We ran r²SCAN on rocksalt cadmium sulphide (space group #225) and found that its theoretical smallest direct gap is 2.312 eV. Experiment gives CdS (P63mc) a band gap of 2.42 eV (bulk).
When KH3F4 (space group R-3c) (+4.5% uniaxial strain along [1-100], other dimensions held) is calculated with PBE, the strain energy per atom is 1.948 meV per atom and the uniaxial stress (+ tensile, − compressive) is 1.486 GPa.
When 2H-silicon carbide (space group #186) (+2% biaxial strain in the (0001) plane) is calculated with PBE, the theoretical smallest direct gap is 3.691 eV. In experiments on unstrained SiC (3C, F-43m), the smallest direct gap is 6.0 eV (298 K).
We ran GFN1-xTB (tight binding) on Al4NPAs2 (space group #8) and found that its B_0 is 71 GPa.
When ScGe2SbTe5 (space group #156) is calculated with rev-vdW-DF2, the cell length a is 4.215 Å, the lattice parameter c is 17.06 Å, the density ρ is 6.010 g/cm3 and the average nearest-neighbor distance ⟨d_NN⟩ is 2.932 Å.
When GaAl2B3Sb6 (space group #156) is calculated with MACE-MPA-0 (machine-learned potential), the elastic constant C44 is 25.91 GPa, the ν_VRH is 0.322, the hardness (Vickers, empirical estimate) is 4.070 GPa, the longitudinal wave velocity of the polycrystalline aggregate is 4.451 km s⁻¹, the transverse sound velocity v_t of the polycrystalline aggregate is 2.283 km s⁻¹ and the elastic-constant Debye temperature T_D is 264.9 K.
When Sn3MoS8 (space group #187) is calculated with PBE+D3(BJ), the volume per atom is 20.8 Å³ per atom.
When 3R graphite (carbon) is calculated with LDA (remark: without LO-TO splitting), the highest-frequency Γ mode without LO–TO splitting is 1599 cm-1. Experiment gives C (diamond, Fd-3m) a highest zone-centre phonon of 1332 cm⁻¹ (single crystal, Raman).